Compound, Space group, Case, Theory, Remark, Pair association energy (negative favors association) [eV]
Ga7HgAs8, P-4m2, far pair, DFT-PBE, doubtful, 0.157
Si6BiGe5, P1, near pair, DFT-PBEsol, doubtful, 0.084
Ga2Sc6CN7, R-3m, middle impurity pair, DFT-PBEsol, doubtful: it includes the strain energy of another functional's geometry, -0.299
B11SiAs2, P1, pair in the far arrangement, LAK, doubtful: it includes the strain energy of another functional's geometry, 1.179
BC15, -, "2D sheet, middle impurity pair", WC, doubtful: it includes the strain energy of another functional's geometry, 0.023
Pt2Ta2S5ClSe2, Cm, near pair, PBE+D3(BJ), doubtful: the reference from which the result counts may be unsound, -1.104
AlSi5Ge6, Cm, pair in the far arrangement, PET-OMAD-S (machine-learned potential), -, 0.317
Zr2Mo2S7Br, P3m1, middle pair, revPBE, doubtful: it includes the strain energy of another functional's geometry, 1.179
Cd4Zn4SbSe5Te2, Pmm2, far pair, PET-OMat-S (machine-learned potential), -, 0.163
Sn2Nb2S5ClSe2, P3m1, middle impurity pair, PBE+D3(BJ), doubtful, 0.554
BiSi15, P1, far pair, PET-OMAD-S (machine-learned potential), -, 0.141
Ge15P, R-3m, near pair, DFT-r2SCAN, doubtful: it includes the strain energy of another functional's geometry, -0.275
Al6Ga2SiN7, Pm, pair in the far arrangement, MACE-MPA-0 (machine-learned potential), -, -0.227
Ag16Cd2Na9, P-62m, pair in the far arrangement, DFT-PBEsol, doubtful, -0.029
Zn6Mg6S5ClSe6, P3m1, middle impurity pair, DFT-PBE, doubtful, -0.044
In8O11N, P1, middle pair, r2SCAN+rVV10, doubtful: it includes the strain energy of another functional's geometry, 0.199